First-principles data

PBEsol+DMFT gives MgLaNi2Ga2 (space group #12) a largest screened d-shell local moment in the paramagnetic phase of 0.056 μB, a highest instantaneous on-site magnetic moment of the d electrons of 0.967 μB and a mass enhancement factor of 1.149. PBEsol+DMFT predicts that Cu3Au-type VIr3 (9 GPa) has a largest screened d-shell local moment in the paramagnetic phase of 0.112 μB, a highest instantaneous on-site magnetic moment of the d electrons of 1.809 μB and a mass enhancement factor of 1.090. PBEsol+DMFT gives ZrRu2Si (space group Fm-3m) a largest screened d-shell local moment in the paramagnetic phase of 0.000 μB and a highest instantaneous on-site magnetic moment of the d electrons of 1.436 μB. PBEsol+DMFT gives LuHf2Ir3Co3In3 (space group Imm2) (remark: not the ground state) a largest screened d-shell local moment in the paramagnetic phase of 0.711 μB, a highest instantaneous on-site magnetic moment of the d electrons of 1.534 μB and a mass enhancement factor of 2.301. PBEsol+DMFT predicts that Pt8NiPd (space group #83) ((001) plane strained biaxially by +1.6%, remaining dimensions unchanged) has a largest screened d-shell local moment in the paramagnetic phase of 0.571 μB, a highest instantaneous on-site magnetic moment of the d electrons of 1.058 μB and a mass enhancement factor of 1.214. PBEsol+DMFT predicts that C54 TiSi2 (space group Fddd) has a largest screened d-shell local moment in the paramagnetic phase of 0.094 μB, a highest instantaneous on-site magnetic moment of the d electrons of 1.637 μB and a mass enhancement factor of 1.094. PBEsol+DMFT gives VTa (space group #65) (same cell size and shape as VMo) a largest screened d-shell local moment in the paramagnetic phase of 0.362 μB, a highest instantaneous on-site magnetic moment of the d electrons of 1.889 μB and a mass enhancement factor of 1.260. PBEsol+DMFT predicts that YRuP (space group #189) has a largest screened d-shell local moment in the paramagnetic phase of 0.085 μB, a highest instantaneous on-site magnetic moment of the d electrons of 1.462 μB and a mass enhancement factor of 1.121. PBEsol+DMFT gives SrNiSnN (space group #129) a largest screened d-shell local moment in the paramagnetic phase of 0.000 μB, a highest instantaneous on-site magnetic moment of the d electrons of 0.612 μB and a mass enhancement factor of 1.011. PBEsol+DMFT gives Mo3S5Te (space group #157) a largest screened d-shell local moment in the paramagnetic phase of 0.077 μB and a highest instantaneous on-site magnetic moment of the d electrons of 1.727 μB. PBEsol+DMFT gives cubic perovskite CaFeO3 (space group #221) a largest screened d-shell local moment in the paramagnetic phase of 3.607 μB and a highest instantaneous on-site magnetic moment of the d electrons of 3.787 μB. PBEsol+DMFT gives Y2CoRu3P4 (space group #21) a largest screened d-shell local moment in the paramagnetic phase of 0.339 μB, a highest instantaneous on-site magnetic moment of the d electrons of 1.442 μB and a mass enhancement factor of 1.311. PBEsol+DMFT gives Ni3S (space group Cmcm) (on the lattice of Pd3S) a largest screened d-shell local moment in the paramagnetic phase of 0.718 μB, a highest instantaneous on-site magnetic moment of the d electrons of 1.040 μB and a mass enhancement factor of 4.835. PBEsol+DMFT predicts that TaRu5Si4 (space group #123) (biaxial ε_∥ = -1.5%, (110) plane) has a largest screened d-shell local moment in the paramagnetic phase of 0.047 μB, a highest instantaneous on-site magnetic moment of the d electrons of 1.438 μB and a mass enhancement factor of 1.060. PBEsol+DMFT predicts that CoMn7 (space group #225) (same cell size and shape as CoNi7) has a largest screened d-shell local moment in the paramagnetic phase of 0.691 μB, a highest instantaneous on-site magnetic moment of the d electrons of 2.132 μB and a mass enhancement factor of 1.810. PBEsol+DMFT gives CoNiB2 (space group #31) a largest screened d-shell local moment in the paramagnetic phase of 0.094 μB, a highest instantaneous on-site magnetic moment of the d electrons of 1.414 μB and a mass enhancement factor of 1.243. PBEsol+DMFT gives TaTiC2 (space group #59) a largest screened d-shell local moment in the paramagnetic phase of 0.058 μB, a highest instantaneous on-site magnetic moment of the d electrons of 1.503 μB and a mass enhancement factor of 1.039. PBEsol+DMFT predicts that PdP2 (space group C2/c) (-2.4% uniaxial strain along [001]) has a largest screened d-shell local moment in the paramagnetic phase of 0.015 μB and a highest instantaneous on-site magnetic moment of the d electrons of 0.769 μB. PBEsol+DMFT predicts that YTi2N3 (space group I4/mmm) has a largest screened d-shell local moment in the paramagnetic phase of 0.114 μB, a highest instantaneous on-site magnetic moment of the d electrons of 1.417 μB and a mass enhancement factor of 1.210. PBEsol+DMFT predicts that LaRh (space group #11) has a largest screened d-shell local moment in the paramagnetic phase of 0.051 μB, a highest instantaneous on-site magnetic moment of the d electrons of 1.170 μB and a mass enhancement factor of 1.051. PBEsol+DMFT predicts that MnSiO3 (space group R-3) has a largest screened d-shell local moment in the paramagnetic phase of 4.844 μB and a highest instantaneous on-site magnetic moment of the d electrons of 4.859 μB. PBEsol+DMFT predicts that cubic antiperovskite Mn3CuN (remark: not the ground state) has a largest screened d-shell local moment in the paramagnetic phase of 3.336 μB and a highest instantaneous on-site magnetic moment of the d electrons of 3.545 μB. PBEsol+DMFT gives VGaO3 (space group #148) a largest screened d-shell local moment in the paramagnetic phase of 1.933 μB and a highest instantaneous on-site magnetic moment of the d electrons of 2.142 μB. PBEsol+DMFT gives TaCo2B2 (space group #69) a largest screened d-shell local moment in the paramagnetic phase of 0.081 μB, a highest instantaneous on-site magnetic moment of the d electrons of 1.421 μB and a mass enhancement factor of 1.213.